Ca$_3$Al$_2$(SeO$_3$)$_6$ [R$\bar{3}$c], calculated at 300 K | DFT-r2SCAN | κ$_{lat}$: 3.1 W/mK | κ$_{lat}$ without phonon-isotope scattering: 3.1 W/mK | phonon thermal conductivity for a grain size of 100 nm: 2.2 W/mK | phonon thermal diffusivity D$_{ph}$: 1.4 mm²/s | heat capacity at constant volume (C$_v$): 2.27 MJ/(m³ K) | heat-capacity-weighted anharmonic phonon linewidth as a percentage of frequency: 1.8
Tm2CdS4 [Fd-3m], at 300 K | DFT-r2SCAN | 100 × F$_{cubic}$/F$_{harmonic}$ at classical thermal displacements: 20 | 4ph percentage of the scattering rate of heat-carrying modes: 10 | percent of lattice heat conduction due to interband phonon tunneling: 3